At the the study of doping limits (r2SCAN+rVV10, against HSE06's band edges) level, NbO(PO4) (P4/n) shows an n-type doping limit below the conduction band minimum of -0.69 eV.
At the HSE level, Ca2LaTaO6 (Pc, #7) shows a formation energy from the elements of -3.3 eV/atom.
According to r²SCAN, a neutral vacancy on the O sublattice in Zn3Al3O8 (R-3m, #166) (under oxygen-rich conditions) has a defect formation energy of 1.4 eV.
According to r²SCAN, a (001)-oriented OsSi2 surface (C2/m, #12) has a surface energy per unit area of 2.0 J m⁻².
According to r2SCAN+U, NaMo2(PO4)3 (C2, #5) has a theoretical electronic band gap of 1.5 eV.
At the r²SCAN level, a (211)-oriented TiSb2 surface (I4/mcm, #140) shows a surface energy per unit area of 0.9 J m⁻².
At the r²SCAN level, Th2SnO5 (P2_1/m, #11) shows a formation energy from the elements of -3.5 eV/atom.
At the r²SCAN level, the (110) surface of SrCaYBiO6 (P-1) shows a surface energy per unit area of 1.2 J m⁻².